Compound, Symmetry, Functional, Result
monoclinic Cr2FeO7, "C2, no. 5", r2SCAN+U, ρ 3.30 g/cm3
rhombohedral EuK4Si2Te6, "R3, no. 146", DFT (PBE), ρ 3.82 g/cm3; decomposition energy (negative if stable) 12 meV per atom; cohesive energy (E_coh) 3.10 eV/atom
KAuTe, Cmme, r2SCAN meta-GGA, ρ 5.78 g/cm3; decomposition energy (negative if stable) 73 meV per atom; cohesive energy (E_coh) 2.88 eV/atom
HfTiN2Cl2, Pmm2, r2SCAN+rVV10, ρ 5.03 g/cm3; decomposition energy (negative if stable) 49 meV per atom; cohesive energy (E_coh) 5.96 eV/atom
rhombohedral Au2I6Tc, "R-3, no. 148", r2SCAN+rVV10, ρ 7.05 g/cm3; cohesive energy (E_coh) 2.65 eV/atom
monoclinic Cs4F6Sn, "Cm, no. 8", r2SCAN+rVV10, ρ 4.64 g/cm3; decomposition energy (negative if stable) 50 meV per atom; cohesive energy (E_coh) 3.88 eV/atom
BaCdAl, Pnma, r2SCAN+rVV10, ρ 5.31 g/cm3; decomposition energy (negative if stable) 54 meV per atom; cohesive energy (E_coh) 2.72 eV/atom; density of states at the Fermi level 0.77 per eV per atom
K2BaOsO6, Pc, DFT (PBE), ρ 4.94 g/cm3; cohesive energy (E_coh) 4.76 eV/atom